Simulation summary

| Compound | Symmetry | Theory | Result |
|---|---|---|---|
| B20 PtAl | P213 | r2SCAN meta-GGA | free-carrier plasma frequency 2.9 eV; v_F,rms 0.60 ×10⁶ m/s; density of states at the Fermi level for both spins 0.13 per eV per atom; λ_e-ph 0.15; transport electron-phonon coupling constant 0.16; phonon energy ħω where cumulative λ_tr(ω) reaches λ_tr/2 12 meV |
| SrCu₂Sn₂ | C2/m, monoclinic | r2SCAN meta-GGA | free-carrier plasma frequency 4.9 eV; v_F,rms 0.75 ×10⁶ m/s; density of states at the Fermi level for both spins 0.37 per eV per atom; λ_e-ph 0.40; transport electron-phonon coupling constant 0.40; phonon energy ħω where cumulative λ_tr(ω) reaches λ_tr/2 10 meV |
| CaRu₂P₂ | I4/mmm, tetragonal | r2SCAN meta-GGA | ω_p (E ∥ a) 3.9 eV; ω_p (E ∥ c) 4.8 eV |
| Ca₃LaMg₈ | R3m, rhombohedral | r2SCAN meta-GGA | free-carrier plasma frequency 3.2 eV; v_F,rms 0.42 ×10⁶ m/s; density of states at the Fermi level for both spins 0.62 per eV per atom; λ_e-ph 0.27; transport electron-phonon coupling constant 0.27; phonon energy ħω where cumulative λ_tr(ω) reaches λ_tr/2 17 meV |
| cubic Laves phase YIr₂ | - | r2SCAN meta-GGA | free-carrier plasma frequency 2.6 eV; v_F,rms 0.30 ×10⁶ m/s; density of states at the Fermi level for both spins 0.50 per eV per atom; λ_e-ph 0.35; transport electron-phonon coupling constant 0.42; phonon energy ħω where cumulative λ_tr(ω) reaches λ_tr/2 11 meV |
| MoIr₃ | P6₃/mmc, hexagonal | PBEsol+SOC | ω_p (E ∥ a) 5.0 eV; ω_p (E ∥ c) 5.2 eV |
| In₅Bi₃ | I4/mcm, tetragonal | PBEsol+SOC | free-carrier plasma frequency 2.9 eV; v_F,rms 0.44 ×10⁶ m/s; density of states at the Fermi level for both spins 0.46 per eV per atom; λ_e-ph 1.10; transport electron-phonon coupling constant 1.09; phonon energy ħω where cumulative λ_tr(ω) reaches λ_tr/2 4.7 meV |
| NiRhAs | P4/nmm, tetragonal | r2SCAN meta-GGA | free-carrier plasma frequency 3.3 eV; v_F,rms 0.64 ×10⁶ m/s; logarithmic average phonon frequency ω_log 15 meV; λ-weighted rms phonon frequency √⟨ω²⟩ 18 meV; product λ⟨ω²⟩ of electron-phonon coupling strength and mean-square phonon energy 41 meV²; phonon energy at which the cumulative electron-phonon coupling λ(ω) reaches half its total 14 meV |
| half-Heusler MgNiBi | F4̄3m, cubic | PBEsol+SOC | free-carrier plasma frequency 5.0 eV; v_F,rms 0.63 ×10⁶ m/s; density of states at the Fermi level for both spins 0.47 per eV per atom; λ_e-ph 0.27; transport electron-phonon coupling constant 0.26; phonon energy ħω where cumulative λ_tr(ω) reaches λ_tr/2 17 meV |
| ScPdSi | Pnma, orthorhombic | r2SCAN meta-GGA | ω_p (E ∥ a) 2.5 eV; Drude plasma frequency along b 4.3 eV; ω_p (E ∥ c) 2.4 eV |
| ScNiZn | Cmcm | r2SCAN meta-GGA | free-carrier plasma frequency 4.8 eV; v_F,rms 0.47 ×10⁶ m/s; density of states at the Fermi level for both spins 0.59 per eV per atom; λ_e-ph 0.36; transport electron-phonon coupling constant 0.35; phonon energy ħω where cumulative λ_tr(ω) reaches λ_tr/2 19 meV |
| Hf5Si3 | P63/mcm | PBEsol+SOC | ω_p (E ∥ a) 2.5 eV; ω_p (E ∥ c) 3.4 eV |
| Zr₅Ir₃ | P6₃/mcm, hexagonal | r2SCAN meta-GGA | free-carrier plasma frequency 2.7 eV; v_F,rms 0.26 ×10⁶ m/s; logarithmic average phonon frequency ω_log 12 meV; λ-weighted rms phonon frequency √⟨ω²⟩ 14 meV; product λ⟨ω²⟩ of electron-phonon coupling strength and mean-square phonon energy 150 meV²; phonon energy at which the cumulative electron-phonon coupling λ(ω) reaches half its total 13 meV |
| V₇Ge | Pm3̄, cubic | r2SCAN meta-GGA | free-carrier plasma frequency 2.8 eV; v_F,rms 0.20 ×10⁶ m/s; density of states at the Fermi level for both spins 1.05 per eV per atom; λ_e-ph 0.68; transport electron-phonon coupling constant 0.69; phonon energy ħω where cumulative λ_tr(ω) reaches λ_tr/2 26 meV |
| Ca₂PtGe₃ | P6/mmm, hexagonal | PBEsol+SOC | ω_p (E ∥ a) 2.5 eV; ω_p (E ∥ c) 3.7 eV |
| LaPtGe | I41md | PBEsol+SOC | ω_p (E ∥ a) 3.0 eV; ω_p (E ∥ c) 2.8 eV |
| Sc₃RhGaAl₂Ge₂ | Amm2, orthorhombic | r2SCAN meta-GGA | free-carrier plasma frequency 2.7 eV; v_F,rms 0.41 ×10⁶ m/s; density of states at the Fermi level for both spins 0.29 per eV per atom; λ_e-ph 0.29; transport electron-phonon coupling constant 0.31; phonon energy ħω where cumulative λ_tr(ω) reaches λ_tr/2 23 meV |
| PuIr2 | Fd-3m | DFT (PBEsol) | plasma frequency per spin channel 1.6 eV; per-spin electronic density of states D(E_F) 1.50 per eV per atom; electron-phonon coupling strength for carriers of either spin 0.57; transport EPC parameter in each spin channel 0.61 |
| Ca₂PdZn₂ | Immm, orthorhombic | r2SCAN meta-GGA | free-carrier plasma frequency 4.8 eV; v_F,rms 0.56 ×10⁶ m/s; density of states at the Fermi level for both spins 0.61 per eV per atom; λ_e-ph 0.42; transport electron-phonon coupling constant 0.43; phonon energy ħω where cumulative λ_tr(ω) reaches λ_tr/2 12 meV |
| BaPd₄B | Pnma, orthorhombic | r2SCAN meta-GGA | free-carrier plasma frequency 2.8 eV; v_F,rms 0.48 ×10⁶ m/s; density of states at the Fermi level for both spins 0.23 per eV per atom; λ_e-ph 0.18; transport electron-phonon coupling constant 0.18; phonon energy ħω where cumulative λ_tr(ω) reaches λ_tr/2 12 meV |
| BaAuGa | P213 | PBEsol+SOC | free-carrier plasma frequency 1.7 eV; v_F,rms 0.35 ×10⁶ m/s; logarithmic average phonon frequency ω_log 8.1 meV; λ-weighted rms phonon frequency √⟨ω²⟩ 11 meV; product λ⟨ω²⟩ of electron-phonon coupling strength and mean-square phonon energy 24 meV²; phonon energy at which the cumulative electron-phonon coupling λ(ω) reaches half its total 8.6 meV |
| ZnIn₅S₈ | F4̄3m, cubic | r2SCAN meta-GGA | free-carrier plasma frequency 2.9 eV; v_F,rms 0.60 ×10⁶ m/s; density of states at the Fermi level for both spins 0.20 per eV per atom; λ_e-ph 0.53; transport electron-phonon coupling constant 0.54; phonon energy ħω where cumulative λ_tr(ω) reaches λ_tr/2 21 meV |
| MnFeGa | Pnma, orthorhombic | DFT (PBEsol) | majority-spin plasma energy 2.9 eV; majority-spin DOS at E_F 0.31 per eV per atom; e–ph coupling parameter λ_maj of majority-spin electrons 0.21; electron–phonon transport coupling constant λ_tr for majority-spin carriers 0.21; Drude plasma energy ħω_p in the minority-spin channel 1.3 eV; minority-spin density of states at the Fermi level 0.24 per eV per atom |
| ScAu₂In | Fm3̄m, cubic | r2SCAN meta-GGA | free-carrier plasma frequency 6.1 eV; v_F,rms 0.80 ×10⁶ m/s; density of states at the Fermi level for both spins 0.43 per eV per atom; λ_e-ph 0.67; transport electron-phonon coupling constant 0.73; phonon energy ħω where cumulative λ_tr(ω) reaches λ_tr/2 5.3 meV |